Calculated properties

RbCaBr3 [Pnma, No. 62] by r2SCAN and r2SCAN+rVV10 → highest polar longitudinal frequency 249 cm-1
In2Se5 [Cc, No. 9] by r2SCAN and r2SCAN+rVV10 → highest polar longitudinal frequency 253 cm-1
distorted antiperovskite Ca3AsN by r2SCAN meta-GGA → highest polar longitudinal frequency 502 cm-1
La2AlVO6 [P2_1/c, No. 14] by r2SCAN+U and HSE06 → highest polar longitudinal frequency 740 cm-1
Sr2BiInS5 [Cmc2_1, No. 36] by r2SCAN and r2SCAN+rVV10 → highest polar longitudinal frequency 365 cm-1
Na2Cu2TeO6 [C2/m] by r2SCAN and HSE06 → highest polar longitudinal frequency 731 cm-1
Y3O4Br [Cmcm] by r2SCAN meta-GGA → highest polar longitudinal frequency 628 cm-1
RbCeS2 [R-3m, No. 166] by r2SCAN+rVV10 and HSE06 → highest polar longitudinal frequency 290 cm-1
CuMgInTe3 [Cm, No. 8] by r2SCAN and r2SCAN+rVV10 → highest polar longitudinal frequency 279 cm-1
SrIn2P2 [R-3m, No. 166] by r2SCAN and r2SCAN+rVV10 → highest polar longitudinal frequency 320 cm-1
Tl2CdGeTe4 [I-42m, No. 121] by r2SCAN and r2SCAN+rVV10 → highest polar longitudinal frequency 225 cm-1
KCdCl3 [Pnma, No. 62] by r2SCAN and r2SCAN+rVV10 → highest polar longitudinal frequency 263 cm-1